Computed values

CrRh3 (P63/mmc), (0001) surface, 8.4 Å film by GGA-PBEsol (remark: doubtful) → net magnetic moment 0.12 μB/atom
Mo₃S₅Te, two-dimensional crystal by r²SCAN (remark: doubtful) → electron affinity 3.64 eV
In10Sn4Bi (I4/m), (100) surface, 11.2 Å film by optB88-vdW → work function 4.12 eV
monoclinic Sn₂Tl₄La₃ (C2/m) by GGA-PBEsol → formation energy -0.52 eV/atom
KBO2 (R-3c), Si substituting for B, 1 in 12 by r²SCAN → substitution energy 2.89 eV
trigonal Rh₂RuZr₃ (P3̄m1), Ti-for-Zr substitution (next to 5 Rh and 3 Ru), 1 in 18 by SevenNet-0 (machine-learned potential) → substitution energy -0.04 eV
orthorhombic NiSrAs₂ (Cmcm), (100) surface plane, 8.7 Å film by GGA-PBEsol → surface energy 0.93 J/m2
tetragonal Ru₅Zr₄Y (P4/mmm) by r²SCAN → density of states within about 0.4 eV of the Fermi level 0.283 states/eV per atom
trigonal Al₃PSb₂ (P3m1), neutral missing Al atom (site 3 of 6), 36-atom cell by r²SCAN → mean outward shift of the defect site's first shell of neighbours -0.229 Å, largest shift of a host atom 0.331 Å
cubic FeFr₃F₆ (Fm3̄m), Mn-for-Fe substitution, 1 in 4 by HSE → net spin moment of the cell 19 μB, largest spin moment on one atom 4.354 μB
Hg2Zn3SeS3Te (Pm) by Stillinger-Weber (force field) → transverse speed of sound in a polycrystal 2.180 km/s, elastic Debye temperature 251.6 K
low-temperature orthorhombic sodium cyanide (Pmmn), (001) surface plane, 19.4 Å film by DFT-LDA → electron affinity 3.16 eV
hexagonal Pd₆BaSb₄ (P6̄m2), Cd-for-Sb substitution (9-fold site), 1 in 12 by GGA-PBEsol → density of states within about 0.4 eV of the Fermi level 0.480 states/eV per atom
cubic CuAg₂Mg (Fm3̄m), (110) surface plane, 8.9 Å film by r²SCAN → surface energy 1.06 J/m2
rhombohedral NbTaTi₂C₃ (R3m), neutral native Nb interstitial, 28-atom cell by WC (remark: doubtful: the cell, or its vacuum, may be too small for this result) → density of states within about 0.4 eV of the Fermi level 0.407 states/eV per atom
Ru2NiCu5 (P3m1) by PET-OMat-S (machine-learned potential) → volume 12.4 Å³/atom